DFT results

formula; case; theory; distance from O to its nearest bonded Hf neighbour [Å]; O-Hf bond length (max) [Å]; length of the O-Si bond to the adsorbed species [Å]
hydroxylated m-HfO2(-111) slab with 2.3 singly coordinated and 2.3 bridge-bonded OH groups per nm² of surface; "surface O atom (bonded to 3 Hf, and to Si of the adsorbate; 1.4 Å below the adsorbate-free surface's top heavy atom) beside intact adsorbed SiH3(NMe2), adsorbed at an areal density of 0.76/nm²"; r²SCAN+rVV10; 2.17; 2.24; 1.80